Calculated properties

With ωB97X-D3(BJ), we obtain for gaseous Hf(NMe2)⁺ (singlet, cation of: (dimethylamido)hafnium) a distance between Hf and N of 1.903 angstrom. With ωB97X-D3(BJ), we obtain for gaseous Hf(NMe2)(OH)3⁺ (doublet, cation of: (dimethylamido)trihydroxohafnium) a distance between Hf and N of 2.237 angstrom, a distance between the central Hf atom and a coordinating O atom of 1.903 angstrom, a smallest angle subtended at hafnium by its nitrogen and oxygen neighbours of 102 degrees, a widest N–Hf–O angle of 103 degrees, a smallest ∠(O–Hf–O) of 115 degrees and a maximum O-Hf-O angle of 116 degrees. With ωB97X-D3(BJ), we obtain for the gas-phase reaction Hf(N(CH3)2)3Cp + SiH(NH2)3 → HfH(N(CH3)2)2Cp + Si(NH2)3(N(CH3)2) (second reactant: a molecular model of a hydride on nitride; surface modeled: silicon nitride) a length of the reacting Hf–N bond in the first reactant of 2.05 angstrom, a Mayer bond order of the reacting Hf-N bond in the first reactant of 1.04, a Hf Hirshfeld charge (first reactant) of 0.63 e, a Si–H bond length (reacting bond, second reactant) of 1.49 angstrom, a Mayer bond order of the reacting Si-H bond in the second reactant of 0.95 and a Hirshfeld charge of the silicon atom in the second reactant of 0.42 e. Calculations on the gas-phase reaction HfCpCl3 + Si(NH2)(OSiH3)3 → Hf(NHSi(OSiH3)3)Cl3 + CpH (second reactant: a molecular model of an amino group on oxide; surface modeled: silicon oxynitride) with ωB97X-D3(BJ) (remark: the new group bends back onto the metal, which a surface may not allow) yield a new Hf–N bond length in the first product of 2.05 angstrom, a Mayer bond order of the first product's new hafnium–nitrogen bond of 1.00 and a net atomic charge of Hf in the first product by Hirshfeld partitioning of 0.65 e. With ωB97X-D3(BJ), we obtain for gaseous Hf(NEt2)3⁻ (singlet, anion of: tris(diethylamido)hafnium) (remark: more diffuse functions might bind the anion more) a distance between the central Hf atom and a coordinating N atom of 2.069 angstrom, a smallest ∠(N–Hf–N) of 106 degrees and a maximum N-Hf-N angle of 115 degrees. With B3LYP-D4/C-PCM, we obtain for the second transition state in the aqueous cleavage of the Hf-N bond of Hf(OH)3-NH2 (a cluster model of the oxidised surface of a nitride of Hf) by F⁻ (3 further explicit waters, etchant at 1 mol/L, a path on which the metal first binds the new group; at this point: Hf-N breaks) a distance between the central Hf and the leaving N of 3.172 angstrom and an unsigned wavenumber of the imaginary mode of 104 cm⁻¹. With B3LYP-D4/C-PCM, we obtain for the first transition state in the aqueous cleavage of the Hf-N bond of Hf(OH)3-NHHf(OH)3 (a cluster model of the oxidised surface of a nitride of Hf) by HCl (3 further explicit waters, etchant at 1 mol/L, its parts already together, a path on which the metal first binds the new group; at this point: Hf-Cl forms) a distance between the central Hf and the leaving N of 2.226 angstrom, an unsigned wavenumber of the imaginary mode of 34 cm⁻¹, a Hf···Cl distance for the bond being formed of 3.294 angstrom and an attack angle relative to the bond to the leaving group of 115 degrees. Calculations on gaseous Hf(NEt2)⁺ (singlet, cation of: (diethylamido)hafnium) with ωB97X-D3(BJ) yield a distance between Hf and N of 1.903 angstrom. Calculations on gaseous Hf(NH2)(OMe)3 with PBE0-D3(BJ) yield an interatomic distance between the central hafnium atom and the nitrogen atom of the ligand of 2.037 angstrom, an interatomic distance between the central hafnium atom and the oxygen atom of the ligand of 1.919 angstrom, an IAO charge on the central Hf of 1.56 e and a q_Bader(Hf), central atom of 2.65 e. With B3LYP-D4/C-PCM, we obtain for the second intermediate in the aqueous cleavage of the Hf-N bond of Hf(NH2)3-NHHf(NH2)3 (a cluster model of a nitrogen-rich nitride of Hf) by HF2⁻ (3 further explicit waters, etchant at 1 mol/L, a path on which the metal first binds the new group; at this point: with the bond whole and a new group other than water on the metal) a distance between the central Hf and the leaving N of 2.309 angstrom. Calculations on the product complex of the gas-phase reaction Hf(N(CH3)2)4 + Si(NH2)4 → Hf(NHSi(NH2)3)(N(CH3)2)3 + HN(CH3)2 (singlet; second reactant: a molecular model of an amino group; surface modeled: silicon nitride) with ωB97X-D3(BJ) yield a Hf-N internuclear distance for the bond broken in going from reactants to products of 2.48 angstrom, a Mayer bond order of the reaction's scissile Hf–N bond of 0.30, a H-N internuclear distance for the bond broken in going from reactants to products of 2.77 angstrom, a Mayer bond order of the reaction's scissile H–N bond of 0.00, a d(Hf–N) for the bond formed by the reaction of 2.17 angstrom and a bond order (Mayer) of the Hf–N bond formed on going from reactants to products of 0.81. With ωB97X-D3(BJ), we obtain for gaseous Hf(NHMe)(OMe)3 (name: trimethoxo(methylamido)hafnium) a distance between Hf and N of 2.047 angstrom, a distance between the central Hf atom and a coordinating O atom of 1.931 angstrom, a smallest angle subtended at hafnium by its nitrogen and oxygen neighbours of 106 degrees, a widest N–Hf–O angle of 109 degrees, a smallest ∠(O–Hf–O) of 108 degrees and a maximum O-Hf-O angle of 113 degrees. Calculations on the first transition state in the aqueous cleavage of the Hf-N bond of Hf(OH)3-NH2 (a cluster model of the oxidised surface of a nitride of Hf) by H2O2 (keeping its O-O bond) (3 further explicit waters, etchant at 1 mol/L, a path on which the metal first binds the new group; at this point: Hf-O forms) with B3LYP-D4/C-PCM yield a distance between the central Hf and the leaving N of 2.392 angstrom, an unsigned wavenumber of the imaginary mode of 32 cm⁻¹, a Hf···O distance for the bond being formed of 3.367 angstrom and an attack angle relative to the bond to the leaving group of 86 degrees. Calculations on gaseous Hf(NMe2)3(OSiH3) with PBE0-D3(BJ) yield an interatomic distance between the central hafnium atom and the nitrogen atom of the ligand of 2.023 angstrom, an interatomic distance between the central hafnium atom and the oxygen atom of the ligand of 1.967 angstrom, an IAO charge on the central Hf of 1.43 e and a q_Bader(Hf), central atom of 2.50 e. With B3LYP-D4/C-PCM, we obtain for the transition state in the aqueous cleavage of the Hf-N bond of Hf(OH)3-NH2 (a cluster model of the oxidised surface of a nitride of Hf) by OH⁻ (3 further explicit waters, etchant at 1 mol/L, hydrolysis; at this point: Hf-N breaks) a distance between the central Hf and the leaving N of 3.074 angstrom and an unsigned wavenumber of the imaginary mode of 98 cm⁻¹. Calculations on gaseous Hf(NH2)2(NMe2)⁻ (singlet, anion of: diamido(dimethylamido)hafnium) with ωB97X-D3(BJ) yield a distance between the central Hf atom and a coordinating N atom of 2.073 angstrom, a smallest ∠(N–Hf–N) of 113 degrees and a maximum N-Hf-N angle of 129 degrees. With ωB97X-D3(BJ), we obtain for the gas-phase reaction Hf(N(CH3)2)4 + cyclo[NHSiH2NHSiH2] → Hf(cyclo[NSiH2NHSiH2])(N(CH3)2)3 + HN(CH3)2 (second reactant: a molecular model of a silazane ring of two Si; surface modeled: silicon nitride) a length of the reacting Hf–N bond in the first reactant of 2.05 angstrom, a Mayer bond order of the reacting Hf-N bond in the first reactant of 1.04 and a Hf Hirshfeld charge (first reactant) of 0.70 e.